First-principles data

r2SCAN+rVV10 run on ScGeAsO6 (P312) finished: B0 = 204 GPa
DFT-r2SCAN run on CoGaO3 (C2/m) finished: B0 = 195 GPa
DFT-r2SCAN run on Ni8Cu3Ga4Sn2Ge2 (Pm) finished: B0 = 145 GPa
r2SCAN+rVV10 run on CsTa3W4SnSb2 (C2/m) finished: B0 = 71 GPa
r2SCAN+rVV10 run on Nb4Sb3Se4S4 (P-1) finished: B0 = 35 GPa
r2SCAN+rVV10 run on ZnAl6As4Se4 (I-42m) finished: B0 = 60 GPa
r2SCAN+D4 run on chromium tritelluride (P-1) finished: B0 = 26 GPa
r2SCAN+rVV10 run on Y3AsTe3 (I4132) finished: B0 = 47 GPa